First-principles data

## beta-Si3N4, missing N atom, charge -2, spin 1/2, on the N site with 3 Si at a mean 1.74 Å, about Cs symmetry, nucleus: N with 3 Si at 1.70 to 1.83 Å, 1.83 Å from the atom with the most spin
r2SCAN on HSE06 geometries results
remark: in a test radical the isotropic part was over 25% off the all-electron value
isotropic part of the nitrogen-14 hyperfine tensor: 46.3 MHz
¹⁴N anisotropic hyperfine constant b (A∥ = a + 2b): 2.32 MHz

## the aqueous conversion of [Ge(C2H4NO2)(OH)3] (trigonal bipyramidal, singlet, ligand bound by 1 O on N and 1 carbonyl O, protonated at amide N) to [Ge(C2H4NO2)(OH)3(H2O)] (octahedral, singlet, ligand bound by 1 O on N and 1 carbonyl O, protonated at amide N), balanced by liquid water; ligand, in any protonation state: acetohydroxamate
r2SCAN-D4/SMD//B3LYP-D4 with no outer waters results
remark: not checked against measurements
standard Gibbs free energy change at 25 °C: 21.2 kJ/mol

## diamond cubic Si in Fd-3m, substitutional Se paired with substitutional Se, charge +2, atom: Se with 3 Si at 2.39 to 2.40 Å, part of the defect
PBEsol ΔSCF on r2SCAN geometries results
remark: such values missed their lab check, which had only other elements; one k-point can split like atoms by about 0.3 eV; less sure, as charge may have moved towards the hole
Se 3d core-level shift with respect to Se_Si in the 0 charge state: 0.41 eV

## atomic oxygen on the bare NiAl(110) surface, θ = 1.08 nm⁻²
rev-vdW-DF2 results
remark: the same calculation in r2SCAN+rVV10 missed its lab check
adsorption energy E_ads (negative = exothermic): -6.30 eV
adsorption energy E_ads, with ½ E(O2) as the adsorbate reference: -3.22 eV

## the reaction H2* + Cl* → HCl* + H* on Si-terminated C54-TiSi2(111)
harmonic transition-state theory on rev-vdW-DF2 results
remark: this method missed its lab check on barriers; DFT didn't follow the whole path
log10 k_fwd (s⁻¹ per site, unit coverages) at 200 °C: 0.7
log10 k_fwd (s⁻¹ per site, unit coverages) at 300 °C: 2.2
log10 k_fwd (s⁻¹ per site, unit coverages) at 400 °C: 3.2
log10 of the reverse reaction rate per site in s⁻¹ at unit coverages and 300 °C: 9.6

## 3R-MoS2, Hf dopant on a Mo site
HSE results
zero-phonon line for electron capture in charge state -1: 0.79 eV
reorganization energy for electron capture by the q = -1 defect: 0.03 eV
vertical emission energy for radiative electron capture by the -1 state: 0.76 eV
full width at half maximum of the emission band at 300 K for electron capture at charge -1: 0.09 eV

## silicon at the Σ17 (530)[001] symmetric tilt boundary of bcc Mo, replacing Mo at the most open boundary site, coverage of one solute atom per 0.87 nm²
r²SCAN results
remark: this method missed its lab check
segregation energy ΔE_seg from a bulk Mo substitutional site (negative if bound): -0.07 eV

## the gas-phase dissociative ionization e⁻ + CFBr3 → CFBr2⁺ + Br + 2 e⁻
B2GP-PLYP-D3(BJ)//ωB97X-D3(BJ) results
remark: this method's mean absolute error is over its lab check's limit
0 K thermochemical threshold energy: 10.42 eV

## single Ta adatom at a densely packed step edge of W(110)
transition-state theory on RPBE with r2SCAN+rVV10's prefactor results
remark: the same calculation in r2SCAN+rVV10 missed its lab check on barriers
intralayer hop rate per path on the terrace, 25 °C: 0.45 s⁻¹
intralayer hop rate per path on the terrace, 100 °C: 150 s⁻¹
intralayer hop rate per path on the terrace, 250 °C: 110000 s⁻¹
intralayer hop rate per path on the terrace, 400 °C: 4.2e+06 s⁻¹

## reaction Ni(tmeda)* → Ni* + tmeda* on Ni-terminated δ-Ni2Si(100) (axes b < a < c), tmeda: tetramethylethylenediamine
harmonic transition-state theory on RPBE//rev-vdW-DF2 results
log10(k_f/s⁻¹) at 200 °C: 7.6
log10(k_f/s⁻¹) at 300 °C: 8.7
log10(k_f/s⁻¹) at 400 °C: 9.4
log10 of the reverse reaction rate per site in s⁻¹ at unit coverages and 300 °C: 9.1

## wurtzite AlN alloyed with Si at 2.08% of the metal sites and C at 2.08% of the non-metal sites, σ = 0, monodomain, single SQS configuration, Al47SiCN47
r²SCAN results
remark: not checked against measurements
second-order elastic constant C11: 408 GPa
second-order elastic constant C12: 137 GPa
second-order elastic constant C13: 104 GPa
second-order elastic constant C33: 384 GPa
second-order elastic constant C44: 123 GPa

## clean W(110) vs. a-Si3N4, σ(NH2) = 4.3 nm⁻², σ(NH) = 4.3 nm⁻², initial uptake of Mo(CO)6 after the inhibitor butyltrihydroxysilane (100 Pa; a layer with a one-molecule gap in each cell wherever it stays), precursor gas at 10 Pa
transition-state theory on rev-vdW-DF2//r2SCAN+rVV10 (no better than guessing on published processes) results
remark: this method missed its lab check on sticking probabilities; first steps on ideal surfaces, not a film's selectivity; one patch of a glass that a learned potential made; the limits are for a further step that takes 1 s or no time; the slab has a lower form; this approach missed its lab check on selectivity; uptake on Si3N4 may be too high; uptake on W(110) is rough
log10 uptake-rate ratio, W(110) over Si3N4, at 150 °C (lower bound): -17.6
log10 uptake-rate ratio, W(110) over Si3N4, at 250 °C (lower bound): -17.0
log10 uptake-rate ratio, W(110) over Si3N4, at 350 °C (lower bound): -15.2
upper limit of log10 of the uptake rate on W(110) over that on Si3N4 at 150 °C: -13.0
upper limit of log10 of the uptake rate on W(110) over that on Si3N4 at 250 °C: -10.9
upper limit of log10 of the uptake rate on W(110) over that on Si3N4 at 350 °C: -9.4

## gas-phase dissociation SiMe2(NMe2)2⁺ → SiMe(NMe2)2⁺ + CH3
ωB97M-V//ωB97X-D3(BJ) results
remark: not checked against measurements
0 K dissociation energy: 1.70 eV

## SiOCH model surface of methylated a-SiO2 (2.8 Si-CH3/nm², 1.4 OH/nm²), reaction O-H* + acetone → O-(acetone·H)*, lateral cell area 1.45 nm², under 10 Pa of gas
transition-state theory on ωB97M-V//r2SCAN+rVV10 results
remark: r2SCAN+rVV10 missed its lab check on sticking probabilities; one patch of a glass that a learned potential made; the slab may have a lower form
Arrhenius parameter E_a for the rate constant from the adsorbed state at 250 °C: 1.92 eV
base-10 logarithm of the unimolecular rate constant from the adsorbed state in s⁻¹ at 250 °C: -6.4
log10 of the rate constant of the reverse reaction in s⁻¹ at 250 °C: -0.9
log10 of the forward turnover frequency in s⁻¹ at 250 °C, neglecting the reverse reaction: -11.7

## (OH + H)/Si0.5Ge0.5(100) (one Si–OH and one Ge–H per dimer, alternate sides of the row), etch step (*Ge)(*GeH)(*Si)Si(OH) + H2O(g) → (*Ge)(*Si)Si(OH)2 + *GeH2 (H2O breaking the Si-Ge dimer bond), initial d(Si–O) = 1.66 Å, d(Si–Si) = 2.36 Å, d(Si–Ge) = 2.40 and 2.46 Å at the reacting Si, 2.46 Å bond cleaved, 1.22 nm² supercell
r2SCAN+rVV10 results
remark: not checked against measurements; one random arrangement of the alloy
E_ads of the reactant (negative if bound): -0.67 eV
ΔE_rxn from isolated reactants to product: -1.05 eV
E(product) − E(separated reactants) at the best site found: -1.10 eV

## solution-phase equilibrium C2H3O2⁻ + [Ga(C2H3O2)(H2O)5]²⁺ ⇌ [Ga(C2H3O2)2(H2O)4]⁺ + H2O (solvent: water), ligand, in any protonation state: acetate
LC-ωPBE-D3(BJ)/SMD//B3LYP-D4 with no outer waters results
remark: the same calculation in ωB97M-V/SMD missed its lab check; the method's mean absolute error on like measurements is 8.8 log units
log K for binding at 25 °C: 11.7